Simulation summary

When the (0001) surface of LaY intermetallic (space group P6₃/mmc, #194) is calculated with PBE, the surface energy γ is 0.84 J m-2.